| Compound | Symmetry | Theory | Bulk modulus [GPa] |
|---|---|---|---|
| Pd3PtGe4 (palladium platinum germanide) | Pm | PET-MAD-S 1.6 (machine-learned potential) | 123 |